Computed values

1. MoTaMg₂O₆ in R3: r2SCAN+U nearest neighbours (Ta–O) 1.96 Å, nearest neighbours (Mg–O) 2.00 Å, nearest neighbours (Mo–O) 2.11 Å
2. AuCs₂PS₄ in Pbcm: r2SCAN+rVV10 nearest neighbours (P–S) 2.01 Å, nearest neighbours (Au–S) 2.29 Å, nearest neighbours (Cs–S) 3.41 Å
3. Y2Pd4Ga3Sn in P-4m2: r²SCAN nearest neighbours (Pd–Ga) 2.44 Å, nearest neighbours (Pd–Sn) 2.66 Å, nearest neighbours (Y–Pd) 3.14 Å
4. ScAu8 in I4/mmm: r²SCAN nearest neighbours (Au–Au) 2.87 Å, nearest neighbours (Sc–Au) 2.89 Å